DFT results

GeSi$_{5}$N$_{8}$ in Pm was studied in PET-MAD-S 1.6 (machine-learned potential), where its energy of formation equals -1.11 eV per atom.

Nb$_{2}$CN in Cmmm (Cmmm site ordering) was studied in r²SCAN (remark: doubtful: it includes the strain energy of another functional's geometry), where its energy of formation equals -0.95 eV per atom.

Within GGA-PBE, Au4CoIn2Sn in Pmm2 is found to have an energy of formation of 0.07 eV per atom.

Within DFT-LDA, TiSiC$_{2}$ in P3m1 (remark: doubtful: it includes the strain energy of another functional's geometry) is found to have an energy of formation of -0.11 eV per atom.

Within PET-MAD-S 1.6 (machine-learned potential), LaCuGa$_{3}$ in I-4m2 is found to have an energy of formation of -0.57 eV per atom.

CSi$_{3}$O$_{8}$ in Fmm2 was studied in GGA-PBE, where its energy of formation equals -2.13 eV per atom.

Within rev-vdW-DF2, Zr$_{2}$S$_{3}$Se in P3m1 is found to have an energy of formation of -1.62 eV per atom.

Nb$_{2}$TaCN$_{2}$ in I4mm was studied in GGA-PBEsol, where its energy of formation equals -1.01 eV per atom.

La$_{2}$NiVO$_{6}$ in P4/mmm was studied in GGA-PBE, where its energy of formation equals -2.58 eV per atom.

Within PBE+SOC, SiGe$_{11}$ in P3m1 (remark: doubtful: it includes the strain energy of another functional's geometry) is found to have an energy of formation of 0.04 eV per atom.

Within PET-OMat-S (machine-learned potential), Ti$_{2}$TaWAl$_{8}$ in Imm2 is found to have an energy of formation of -0.27 eV per atom.

Within GGA-PBE, ZrWGe in P3m1 is found to have an energy of formation of 0.12 eV per atom.

Within r²SCAN, In2NAs in P3m1 (remark: doubtful: it includes the strain energy of another functional's geometry) is found to have an energy of formation of 0.00 eV per atom.

Within r²SCAN, YSc$_{4}$InN$_{6}$ in C2/m is found to have an energy of formation of -1.77 eV per atom.

Within DFT-LDA, Si$_{2}$O$_{3}$ in Cmcm is found to have an energy of formation of -2.30 eV per atom.

Within MS2, TaIr$_{2}$WO$_{8}$ in Cmm2 (remark: doubtful: it includes the strain energy of another functional's geometry) is found to have an energy of formation of -1.63 eV per atom.

Within GGA-PBEsol, Ba$_{2}$CuCl$_{4}$I$_{2}$ in I4/mmm is found to have an energy of formation of -1.67 eV per atom.

Within PBE+D3(BJ), MoVS$_{3}$Te in Pmn2$_{1}$ is found to have an energy of formation of -0.80 eV per atom.

Hf3TiS8 in I-42m was studied in SevenNet-l3i5 (machine-learned potential), where its energy of formation equals -1.26 eV per atom.

Within rev-vdW-DF2, Re₂SSeTe₂ in P3m1, #156 is found to have an energy of formation of 0.02 eV per atom.

LaFe$_{3}$O$_{6}$ in P3m1 was studied in GGA-PBEsol (remark: not the ground state), where its energy of formation equals -1.39 eV per atom.

ZrSeTe in R3m was studied in GGA-PBEsol (remark: doubtful: it includes the strain energy of another functional's geometry), where its energy of formation equals -0.99 eV per atom.

Ag2Cu2TeO6 in C2/m was studied in r²SCAN, where its energy of formation equals -0.71 eV per atom.

Within GGA-PBEsol, Pb$_{3}$C$_{2}$Ge in I-4m2 is found to have an energy of formation of 1.18 eV per atom.

Cu2ZnPbS4 in I-42m was studied in GGA-PBEsol, where its energy of formation equals -0.39 eV per atom.

Within MACE-MPA-0 (machine-learned potential), Ti$_{2}$W$_{2}$RuCu$_{3}$ in I4mm is found to have an energy of formation of 0.01 eV per atom.

Hg$_{5}$S$_{4}$Se in Cm was studied in GGA-PBEsol, where its energy of formation equals -0.18 eV per atom.

Pb$_{4}$C$_{3}$Ge in R3m was studied in r²SCAN (remark: doubtful: it includes the strain energy of another functional's geometry), where its energy of formation equals 1.21 eV per atom.

Within PBE+U, SrV2Nb2O9 in Aea2 is found to have an energy of formation of -2.89 eV per atom.

Within DFT-LDA, KLaTi$_{2}$O$_{6}$ in Fm-3m is found to have an energy of formation of -3.38 eV per atom.

Within MACE-MPA-0 (machine-learned potential), Cd3O2S in P-3m1 is found to have an energy of formation of -0.87 eV per atom.

LiMgAuSn in F-43m was studied in revPBE, where its energy of formation equals -0.39 eV per atom.